{"formula": "Al at the Σ9 (114)[1-10] symmetric tilt grain boundary in fcc Ir", "case": "one solute atom per 1.25 nm²", "xc": "DFT (r2SCAN)", "remark": "not checked against measurements; the parted cell's thin grains changed as it relaxed", "free surface segregation energy E_seg (bulk Ir substitutional reference, most stable site on either fracture surface, exothermic negative) [eV]": -0.83}
{"formula": "Ti at the Ir/β-Si3N4 coincidence phase boundary, (111) plane of Ir against (0001) plane of β-Si3N4", "case": "one solute atom per 1.60 nm², matched at 25:3 surface cells, rotated by 30°, Si3N4 strained by 3.2% and 3.2%", "xc": "DFT (r2SCAN)", "remark": "not checked against measurements; an idealized interface, with no sites tried inside the Si3N4", "E_seg,FS (solute, bulk Ir substitutional site to Ir fracture surface, negative if bound) [eV]": -0.40}
{"formula": "phosphorus at the coincidence-lattice interface of iridium (111) with the nitrogen-terminated (111) face of TiN", "case": "one solute atom per 1.02 nm², matched at 16:13 surface cells, rotated by 13.9°, TiN strained by 0.8% and 0.8%", "xc": "DFT (r2SCAN)", "remark": "not checked against measurements; an idealized interface, with no sites tried inside the TiN", "E_seg^FS, solute from a bulk substitutional site in Ir to the TiN fracture surface (negative = binding) [eV]": -2.67}